DFT results

Task: estimate the ωB97M-V//r2SCAN+rVV10 result for the reaction Ti* + 2 BF3(g) → [2 B in Ti's place, with 2 F adsorbed]* + TiF4(g) at a top Ti atom (originally bonded to 5 O) on bare (110) surface of rutile TiO2 (1.15 nm² surface cell) (remark: not checked against measurements; sensitive to the slab's thickness; the new atom lies far from the old one's site).
Answer: reaction energy ΔE of the surface conversion -1.29 eV

Task: estimate the HSE06-D3(BJ)//r2SCAN+rVV10 result for the reaction Al* + MoF6(g) → [1 Mo in Al's place, with 3 F adsorbed]* + AlF3(g) at a top Al atom (originally bonded to 3 O) on bare α-Al2O3(0001) (1.37 nm² cell) (remark: not checked against measurements).
Answer: reaction energy ΔE of the surface conversion -4.56 eV

Q: What does RPBE//r2SCAN+rVV10 give for the reaction Cu* + BF3(g) → [1 B in Cu's place, with 2 F adsorbed]* + CuF(g) at a top Cu atom (originally bonded to 1 O) on (111)-oriented Cu2O with a clean surface (1.24 nm² surface cell) (remark: not checked against measurements; a state may be metastable; another spin state is close in energy; its electronic state is in doubt; the new atom lies far from the old one's site)?
A: The reaction energy ΔE of the surface conversion is 1.95 eV.

Q: What does ωB97M-V//r2SCAN+rVV10 give for the reaction Ca* + B(CH3)3(g) → [1 B in Ca's place, with 1 CH3 adsorbed]* + Ca(CH3)2(g) at a top Ca atom (originally bonded to 5 O) on bare CaO(100) (1.37 nm² cell) (remark: not checked against measurements)?
A: The reaction energy ΔE of the surface conversion is 4.67 eV.

Task: estimate the r2SCAN+rVV10 result for the reaction Zn* + MoF6(g) → [1 Mo in Zn's place, with 4 F adsorbed]* + ZnF2(g) at a top Zn atom (originally bonded to 3 O) on bare wurtzite ZnO(10-10) (1.34 nm² cell) (remark: not checked against measurements).
Answer: reaction energy ΔE of the surface conversion -1.48 eV

Task: estimate the HSE06-D3(BJ)//r2SCAN+rVV10 result for the reaction Zr* + TaCl5(g) → [1 Ta in Zr's place, with 1 Cl adsorbed]* + ZrCl4(g) at a top Zr atom (originally bonded to 6 O) on ZrO2(-111) (monoclinic phase, bare surface) (1.33 nm² surface cell) (remark: not checked against measurements).
Answer: reaction energy ΔE of the surface conversion -1.30 eV

Task: estimate the HSE06-D3(BJ)//r2SCAN+rVV10 result for the reaction Hf* + MoF6(g) → [1 Mo in Hf's place, with 2 F adsorbed]* + HfF4(g) at a top Hf atom (originally bonded to 5 O) on bare amorphous HfO2 (1.19 nm² cell) (remark: not checked against measurements; one patch of a glass that a learned potential made).
Answer: reaction energy ΔE of the surface conversion -4.07 eV

Q: What does r2SCAN+rVV10 give for the reaction In* + TiF4(g) → [1 Ti in In's place, with 1 F adsorbed]* + InF3(g) at a top In atom (originally bonded to 5 O) on clean In2O3(111), bixbyite (D5_3) structure (1.78 nm² surface cell) (remark: not checked against measurements)?
A: The reaction energy ΔE of the surface conversion is 1.52 eV.

Q: What does RPBE//r2SCAN+rVV10 give for the reaction Ga* + BBr3(g) → [1 B in Ga's place]* + GaBr3(g) at a top Ga atom (originally bonded to 3 O) on β-Ga2O3 (010), clean surface (1.37 nm² surface cell) (remark: not checked against measurements; the surface is metastable, as it has a lower form)?
A: The reaction energy ΔE of the surface conversion is -3.29 eV.

Task: estimate the HSE06-D3(BJ)//r2SCAN+rVV10 result for the reaction Mg* + AlCl3(g) → [1 Al in Mg's place, with 1 Cl adsorbed]* + MgCl2(g) at a top Mg atom (originally bonded to 5 O) on (100)-oriented MgO with a clean surface (1.41 nm² surface cell) (remark: not checked against measurements).
Answer: reaction energy ΔE of the surface conversion -0.68 eV

Q: What does HSE06-D3(BJ)//r2SCAN+rVV10 give for the reaction Si* + TaF5(g) → [1 Ta in Si's place, with 1 F adsorbed]* + SiF4(g) at a top Si atom (originally bonded to 4 O) on amorphous SiO2 with a free OH coverage of 1.4 per nm² (1.45 nm² surface cell) (remark: not checked against measurements; one patch of a glass that a learned potential made; the site is in a strained three-membered ring; the surface is metastable, as it has a lower form)?
A: The reaction energy ΔE of the surface conversion is -1.31 eV.

Task: estimate the rev-vdW-DF2//r2SCAN+rVV10 result for the reaction Ni* + NbCl5(g) → [1 Nb in Ni's place, with 3 Cl adsorbed]* + NiCl2(g) at a top Ni atom (originally bonded to 5 O) on bare NiO(100) (1.38 nm² cell) (remark: not checked against measurements).
Answer: reaction energy ΔE of the surface conversion -2.30 eV

Task: estimate the RPBE//r2SCAN+rVV10 result for the reaction Y* + BBr3(g) → [1 B in Y's place]* + YBr3(g) at a top Y atom (originally bonded to 5 O) on clean Y2O3(111), bixbyite (D5_3) structure (1.94 nm² surface cell) (remark: not checked against measurements).
Answer: reaction energy ΔE of the surface conversion 0.00 eV

Task: estimate the rev-vdW-DF2//r2SCAN+rVV10 result for the reaction Sn* + WF6(g) → [1 W in Sn's place, with 2 F adsorbed]* + SnF4(g) at a top Sn atom (originally bonded to 5 O) on bare rutile SnO2(110) (1.29 nm² cell) (remark: not checked against measurements; sensitive to the slab's thickness).
Answer: reaction energy ΔE of the surface conversion 1.22 eV

Q: What does HSE06-D3(BJ)//r2SCAN+rVV10 give for the reaction La* + WF6(g) → [1 W in La's place, with 3 F adsorbed]* + LaF3(g) at a top La atom (originally bonded to 6 O) on bare hexagonal La2O3(0001) (1.20 nm² cell) (remark: not checked against measurements)?
A: The reaction energy ΔE of the surface conversion is -3.83 eV.